According to r2SCAN, trigonal SrB12H12 in P31c (remark: signs depend on the cell's orientation) has an electronic contribution to the Pockels coefficient r33 of -1.59 pm/V, an electronic contribution to the Pockels coefficient r51 of 0.79 pm/V, an electronic contribution to the Pockels coefficient r13 of 0.80 pm/V and an electronic contribution to the Pockels coefficient r11 of -0.04 pm/V.
At the r2SCAN level, rhombohedral Ag3SF in R3 (remark: signs depend on the cell's orientation) shows an electronic contribution to the Pockels coefficient r51 of 1.08 pm/V, an electronic contribution to the Pockels coefficient r13 of 1.07 pm/V, an electronic contribution to the Pockels coefficient r11 of -1.86 pm/V, an electronic contribution to the Pockels coefficient r22 of 1.89 pm/V, an electronic contribution to the Pockels coefficient r33 of -0.40 pm/V and an electronic contribution to the Pockels coefficient r41 of 0.00 pm/V.
According to r2SCAN, ZnSnAsP in I212121 (remark: signs depend on the cell's orientation) has an electronic contribution to the Pockels coefficient r63 of -3.89 pm/V, an electronic contribution to the Pockels coefficient r41 of -3.89 pm/V and an electronic contribution to the Pockels coefficient r52 of -3.90 pm/V.
At the r²SCAN and r²SCAN+rVV10 level, triclinic BaAg2GeSeS3 in P1 (remark: signs depend on the cell's orientation) shows an electronic contribution to the Pockels coefficient r43 of -0.96 pm/V, an electronic contribution to the Pockels coefficient r53 of -0.49 pm/V, an electronic contribution to the Pockels coefficient r11 of 1.38 pm/V, an electronic contribution to the Pockels coefficient r22 of 0.99 pm/V, an electronic contribution to the Pockels coefficient r62 of -0.53 pm/V and an electronic contribution to the Pockels coefficient r21 of -0.60 pm/V.